First-principles data

We ran r2SCAN0 on substitutional Y on the Ca site (8-fold site) in Ca4IrO6 [R-3c, No. 167] (1/16 substitution) and found that its calculated widest DOS gap near the Fermi level E_F is 2.638 eV, its calculated electronic gap between occupied and empty levels is 0.816 eV, its total magnetic moment per cell is 3 Bohr magnetons and its largest atomic spin magnetic moment is 0.591 Bohr magnetons.
When a (010)-oriented surface of Sc3Mn2PdGe3 [Amm2, No. 38] (5.6 Å thin film) is calculated with r2SCAN (remark: not the ground state), the N(E) within ~0.2 eV of E_F is 0.608 states/eV per atom, the degree of spin polarisation around E_F is 36.76 % and the largest atomic spin magnetic moment is 4.106 Bohr magnetons.
When Co7Pd4Ni3 [P3m1, No. 156] is calculated with PET-OMat-S (machine-learned potential), the C44 is 51.62 GPa and the Poisson's ratio ν_H in the Hill approximation is 0.333.
We ran PBEsol on Ti3CuAg2S8 [R-3m, No. 166] and found that its density ρ is 4.321 g cm⁻³, its mean NN distance is 2.409 Å, its a is 7.077 Å, its cell length c is 18.06 Å, its mean bond length at the Cu site for 4-fold coordination is 2.426 Å and its mean bond length at the Ag site for 4-fold coordination is 2.410 Å.
When a neutral K vacancy defect (5-fold site) in K4ThO4 [C2/m, No. 12] (27-atom supercell, referenced to the pure elements) is calculated with MACE-MPA-0 (machine-learned potential), the defect formation enthalpy ΔH_f is 2.2 eV.
When substitutional Al on the Ge site (site 7 of 11) in Sn2Ge11Si3 [Pm, No. 6] (1/22 substitution) is calculated with HSE06, the calculated electronic gap between occupied and empty levels is 0.000 eV.
We ran r2SCAN on a neutral H interstitial in Sc5Sn3 [P6_3/mcm, No. 193] (32-atom supercell) and found that its N(E) within ~0.4 eV of E_F is 0.642 states/eV per atom.
When substitutional Se on the Cu site in CuBS2 [I-42d, No. 122] (1/8 substitution) is calculated with r2SCAN, the a is 5.103 Å, the cell length c is 8.918 Å, the ⟨d_NN⟩ (dopant site, 4-fold coordination) is 2.493 Å and the change in cell volume per atom is 3.188 %.
When Si substituting for Sb in half-Heusler ErNiSb [F-43m] (1 in 8) is calculated with HISS, the largest atomic spin magnetic moment is 3.019 Bohr magnetons.
We ran PBEsol on Pb2Sn2Te3S [P4/mmm, No. 123] and found that its incompressibility is 49 GPa.
When substitutional Y on the Zr site in lead(II) zirconate [Imma, No. 74] (1/6 substitution) is calculated with GAM (remark: doubtful: it includes the strain energy of another functional's geometry), the substitution energy E_sub is 1.9 eV.
We ran HSE03 on a (11-20)-oriented surface of In5Te2SeS2 [R-3m, No. 166] (8.3 Å thin film) and found that its calculated E_g is 0.0 eV.
We ran HSE06 on a (11-20)-oriented surface of iridium(III) fluoride [R-3c, No. 167] (9.9 Å thin film) and found that its calculated E_g is 2.1 eV.
We ran HSE06 on F substituting for O in Li6UO6 [R-3m] (1 in 24) and found that its calculated electronic gap between occupied and empty levels is 1.903 eV, its total magnetic moment per cell is 1 Bohr magnetons and its largest atomic spin magnetic moment is 1.077 Bohr magnetons.
We ran GW (G₀W₀@r2SCAN) on MgAgCl3 [R-3, No. 148] and found that its calculated widest DOS gap near the Fermi level E_F is 5.269 eV and its calculated electronic gap between occupied and empty levels is 5.269 eV.
When substitutional Ir on the Rh site (site 2 of 2) in La8Rh5Ag [I-4, No. 82] (1/10 substitution) is calculated with r2SCAN+SOC (remark: doubtful: it includes the strain energy of another functional's geometry), the substitution energy E_sub is 0.0 eV.